Simulation summary

With optB88-vdW//rev-vdW-DF2, we obtain for atomic H adsorbed on Si-terminated C54-TiSi2(111) precovered with 6.6 I per nm² (1.36 nm² cell) (remark: the same calculation in rev-vdW-DF2 missed its lab check on clean surfaces; the surface itself rearranges) a formation energy relative to H2(g) of -0.05 eV and a change in adsorbate binding energy from the clean surface (positive = weakened, negative = strengthened) of 0.20 eV.
Calculations on an O atom (neighbours Ga at 1.82 Å (which has 4 O), Ga at 1.97 Å (4 O), In at 2.10 Å (5 O); 2.28 Å from the defect) at an O vacancy (charge +2; the missing O was bonded to 1 In and 2 Ga; nearest metals Ga at 2.2 Å, In at 2.3 Å, Ga at 2.7 Å, Ga at 2.9 Å and Ga at 3.3 Å) in amorphous In-Ga oxide (In:Ga = 1:5) with r²SCAN (remark: not checked against measurements; a learned potential made the glass; without the cell's charged background, about 0.2 eV higher per unit of positive charge; with the core hole its sign may differ) yield an initial-state O 1s core-level binding energy shift relative to the O average in the defect-free film of 0.83 eV and an initial-state chemical shift of the O 1s XPS binding energy from the same atom's defect-free value of 1.11 eV.
With G0W0@ωB97X-D3(BJ)//ωB97X-D3(BJ), we obtain for gaseous SiI2 (name: diiodosilylene) a vertical ionization energy from occupied level 1 (counted from the HOMO, degenerate levels as one) of 9.1 eV, a vertical ionization energy from occupied level 2 (counted from the HOMO, degenerate levels as one) of 9.5 eV, a vertical ionization energy from occupied level 3 (counted from the HOMO, degenerate levels as one) of 10.0 eV, a vertical ionization energy from occupied level 4 (counted from the HOMO, degenerate levels as one) of 10.9 eV, a vertical ionization energy from occupied level 5 (counted from the HOMO, degenerate levels as one) of 11.2 eV and a vertical ionization energy from occupied level 6 (counted from the HOMO, degenerate levels as one) of 11.9 eV.
Calculations on a pair made of a gallium atom occupying an aluminum lattice site and a magnesium atom occupying an aluminum lattice site in alpha-alumina in R-3c (charge 0, spin 1/2, about C1 symmetry, nucleus: O with 2 Al at 1.84 to 1.95 Å and 1 Mg at 2.02 Å, with the most spin) with HSE06 yield a ¹⁷O HFC principal value Aii (lowest in magnitude) of 67.0 MHz, a ¹⁷O HFC principal value Aii (second largest in magnitude) of 67.5 MHz, a principal component of A(¹⁷O) with the largest absolute value of -266 MHz and a core-polarisation term of the isotropic ¹⁷O HFCC of 92.9 MHz.
With PBEsol, we obtain for a cerium atom occupying a gallium lattice site in gallium nitride (GaN) (defect charge of +1) a smallest eigenvalue of the on-site force-constant matrix of Ce of 15.2 eV/Å², an intermediate principal value of the onsite force-constant tensor Φii of the cerium atom of 18.3 eV/Å² and a largest eigenvalue of the on-site force-constant matrix of Ce of 18.3 eV/Å².
Calculations on a cerium atom occupying a silicon lattice site in zircon (ZrSiO4) with DD-RSH-CAM (remark: this charge state isn't settled) yield a r_min(Ce–O), charge state q = -4 of 2.13 Å and a displacement of Ce from the lattice site in charge state -4 of 1.02 Å.
Calculations on the reaction HI* → H* + I* on Mo(110) precovered with 1.1 PhMe per nm² (1.75 nm² of surface per periodic cell) with harmonic transition-state theory on r2SCAN+rVV10//rev-vdW-DF2 (remark: the same calculation in rev-vdW-DF2 missed its lab check on clean surfaces' barriers; any barrier to entering the layer is left out) yield a log₁₀ of the reaction probability per gas-surface collision at 300 °C, without blocking by the layer of 0.0.
Calculations on a pair made of a strontium atom occupying a zirconium lattice site and a vacant oxygen site in baddeleyite (zirconia) (charge +1, spin 1/2, on the O site with 3 Zr at a mean 2.09 Å, about C1 symmetry, nucleus: O with 3 Zr at 2.04 to 2.11 Å, 2.7 Å from the atom with the most spin) with HSE06 (remark: this charge is never the stable one) yield a Np↑ − Np↓ in the atom's PAW sphere of 0.017 electrons.
With DD-PBE0 on HSE06 geometries, we obtain for a gold atom occupying a gallium lattice site in gallium arsenide (GaAs) (charge +1, spin 3/2, about C3v symmetry, nucleus: As with 3 Ga at 2.46 to 2.47 Å and 1 Au at 2.53 Å, 2.53 Å from the atom with the most spin) (remark: the ground state is unsure; the isotropic part lacks core polarization) an isotropic hyperfine coupling to arsenic-75 of 34.6 MHz and an axial hyperfine interaction parameter b for ⁷⁵As (where A∥ = a + 2b) of 30.6 MHz.
Calculations on B on P's site in InAl3P4 in P-43m (an ordered alloy) with HSE06 yield a minimum stable charge q_min of -2 e.
With BEEF-vdW on rev-vdW-DF2 geometries, we obtain for an ordered monolayer of the thiol C18H38S (R-SH → RS* + ½ H2, R = octadecyl) on bare Ni(111) (4.81 molecules per nm², 1 per cell) (remark: not checked against measurements) a ΔE_rxn per molecule (vs uncoated surface + gas, negative if favourable) of -2.23 eV and a surface work function prior to functionalisation of 5.28 eV.
Calculations on adsorbed HI on the Al-terminated ZrAl3(110) slab in the D0₂₃ structure with optB88-vdW//rev-vdW-DF2 (remark: the same calculation in rev-vdW-DF2 missed its lab check; some starts fell apart, so it may be short-lived) yield a binding energy to the surface (negative if bound) of -0.41 eV.